{"formula": "Ba1 Se3 Sr3 Te1", "sg": "Immm", "xc": "PET-OMAD-S (machine-learned potential)", "bulk modulus [GPa]": 39}
{"formula": "Cr3 Nb3 Ta1", "sg": "P6mm", "xc": "PET-OMat-S (machine-learned potential)", "bulk modulus [GPa]": 211}
{"formula": "Pb2SnMgTeS3", "sg": "P-1", "xc": "PET-OMAD-S (machine-learned potential)", "bulk modulus [GPa]": 48}
{"formula": "RhNi2Pt2", "sg": "C2/m", "xc": "MACE-MPA-0 (machine-learned potential)", "bulk modulus [GPa]": 229}
{"formula": "Mg2CdZn2Se5", "sg": "I-4m2", "xc": "GGA-PBEsol", "bulk modulus [GPa]": 55}
{"formula": "Cr1 Nb1 Ru1 Ta1", "sg": "P4mm", "xc": "GGA-PBEsol", "bulk modulus [GPa]": 252}
{"formula": "Bi2 In3 S6 Sb1", "sg": "Cm", "xc": "rVV10", "bulk modulus [GPa]": 31}
{"formula": "CaAuBi2", "sg": "I4/mmm", "xc": "PET-OMAD-S (machine-learned potential)", "bulk modulus [GPa]": 53}